{"formula": "tetragonal GaZrSe", "sg": "P4/nmm", "xc": "SevenNet-0 (machine-learned potential)", "mean atomic volume [Å³ per atom]": 20}
{"formula": "cubic GaY3C", "sg": "Pm-3m", "xc": "PET-OMat-S (machine-learned potential)", "formation enthalpy [eV per atom]": -0.5}
{"formula": "Zr2Al", "sg": "I4/mcm", "case": "+3% uniaxial strain along [100]", "xc": "DFT-PBEsol", "mean atomic volume [Å³ per atom]": 21}
{"formula": "tetragonal Al5Co4Ru", "sg": "P4/mmm", "xc": "hybrid DFT (HSE06)", "mean density of states in a window of roughly ±0.2 eV centred on E_F [states/eV per atom]": 0.166}
{"formula": "tetragonal Ga4NAs2Sb", "sg": "I-4", "xc": "DFT (r2SCAN)", "mean atomic volume [Å³ per atom]": 21}
{"formula": "monoclinic dimagnesium tricarbide (Mg2C3)", "sg": "C2/m", "case": "+1.5% isotropic strain within the (100) plane", "xc": "PET-MAD-S 1.6 (machine-learned potential)", "mean atomic volume [Å³ per atom]": 11}
{"formula": "triclinic PbAuAsO4", "sg": "P-1", "xc": "DFT (r2SCAN)", "ρ [g/cc]": 7.892, "average distance from each atom to its closest neighbor [Å]": 1.842, "unit-cell edge length a [Å]": 4.880, "b lattice parameter [Å]": 5.875, "unit cell dimension c [Å]": 8.557, "average distance from the Au site to its 2 nearest neighbors [Å]": 2.035}
{"formula": "orthorhombic Al4PAs3", "sg": "Amm2", "case": "at p = 2 GPa", "xc": "PET-OMAD-S (machine-learned potential)", "mean atomic volume [Å³ per atom]": 22}
{"formula": "TaPdCu4", "sg": "F-43m", "xc": "EAM (force field)", "mean atomic volume [Å³ per atom]": 13}
{"formula": "cubic Ir3Cr", "sg": "Pm-3m", "xc": "r2SCAN+SOC", "magnetization M [μ_B/atom]": 0.4}
{"formula": "tetragonal MoWSr2O8", "sg": "I-4", "xc": "DFT-PBEsol", "formation enthalpy [eV per atom]": -2.7}
{"formula": "rhombohedral Sn4Au2Pd", "sg": "R-3m", "xc": "SevenNet-0 (machine-learned potential)", "remark": "doubtful: it relaxed to a cell whose proportions differ from the given one's by over 8%", "Hill-averaged shear modulus G_H [GPa]": 8.19, "VRH Young's modulus [GPa]": 23.56, "C11 [GPa]": 72.24, "C12 [GPa]": 58.96, "C13 [GPa]": 60.93, "C33 [GPa]": 72.75}
{"formula": "monoclinic Ga2AlCd3Sb3Te3", "sg": "Cm", "xc": "PET-MAD-S 1.6 (machine-learned potential)", "bulk modulus [GPa]": 42}
{"formula": "trigonal Al2In4As3Sb3", "sg": "P3m1", "case": "at the lattice parameters of In4Ga2As3Sb3", "xc": "rev-vdW-DF2", "calculated E_gap [eV]": 0.0}
{"formula": "monoclinic Cd2SrRb2S4", "sg": "C2/m", "xc": "DFT-PBEsol", "bulk modulus [GPa]": 26}
{"formula": "L12 MnNi3", "sg": "Pm-3m", "case": "+1% uniaxial strain along [001]", "xc": "hybrid DFT (HSE06)", "softest optical mode frequency at q = 0 (negative if unstable) [cm⁻¹]": 203.6}